DFT-PBEsol gives Ti4C3 (R3m) (+1% uniaxial strain along [0001]) a unit cell dimension a of 3.058 Å, a cell length c of 29.52 Å, a volumetric mass density of 4.741 g/cm³, a nearest-neighbor distance averaged over all atoms of 2.083 Å, a shortest C–X distance (X in the first shell) of 2.047 Å and a maximum distance from C to its first-shell neighbors of 2.221 Å.
DFT-PBEsol gives SnPbSeTe (P21/m) a unit cell dimension a of 8.738 Å, a unit cell dimension b of 4.372 Å, a cell length c of 12.42 Å, a volumetric mass density of 7.453 g/cm³, a nearest-neighbor distance averaged over all atoms of 3.031 Å and a ∠(a, c) of the conventional cell of 90.07 °.